According to optB88-vdW, an As atom occupying a N lattice site (As_N) (next to 2 Ga and 4 Sc) in Sc2InGaN4 (Pmmm) (1 in 16) (remark: doubtful: it includes the strain energy of another functional's geometry) has a substitution energy E_sub of 4.5 eV. At the DFT-PBEsol level, a Li atom occupying a Zn lattice site (Li_Zn) (site 3 of 3) in CdZn5Te6 (P-4m2) (1 in 10) shows a substitution energy E_sub of 0.0 eV.